According to r2SCAN, Mn11NiP23N (space group P1, no. 1) has a magnetic moment per atom of 0.00 μB per atom.
At the r²SCAN+rVV10 level, Ag8Hg3Sn4TcTe8Se8 (space group C2) shows a magnetic moment per atom of 0.00 μB per atom.
According to HSE06, Ca2LaGa3HfSi2O14 (space group C2) has a magnetic moment per atom of 0.00 μB per atom.
At the PBEsol level, V6NiGe (space group Pm-3) (remark: the magnetic order is undecided) shows a magnetic moment per atom of 0.18 μB per atom.
According to r2SCAN, Ba2PtGaO2 (space group P4/nmm, no. 129) has a magnetic moment per atom of 0.00 μB per atom.
According to r2SCAN, Mn9Ag2Al5 (space group P4mm, no. 99) (remark: the magnetic order is undecided) has a magnetic moment per atom of 0.59 μB per atom.
At the r2SCAN level, Ti2FeAl3 (space group P6_3/mmc, no. 194) shows a magnetic moment per atom of 0.00 μB per atom.
At the HSE06 level, Ba3Fe2TiO9 (space group P6_3mc, no. 186) shows a magnetic moment per atom of 0.00 μB per atom.
According to r2SCAN, Hf3InGaB3 (space group P321) has a magnetic moment per atom of 0.00 μB per atom.
According to r2SCAN, YAlO3 (space group R-3c, no. 167) has a magnetic moment per atom of 0.00 μB per atom.
According to r2SCAN, LaSiN2 (space group Cmce, no. 64) has a magnetic moment per atom of 0.00 μB per atom.
At the HSE06 level, Mg3WO6 (space group Ia-3, no. 206) shows a magnetic moment per atom of 0.00 μB per atom.
At the r2SCAN level, Hf4Ta2C5 (space group C2/m, no. 12) shows a magnetic moment per atom of 0.00 μB per atom.
According to r²SCAN+U, K3ZnW2O9 (space group Cmme, no. 67) has a magnetic moment per atom of 0.00 μB per atom.
According to r2SCAN, Mo3CH3 (space group P3m1, no. 156) has a magnetic moment per atom of 0.00 μB per atom.
According to r2SCAN, Ru2ZrGa (space group P4/mmm, no. 123) has a magnetic moment per atom of 0.00 μB per atom.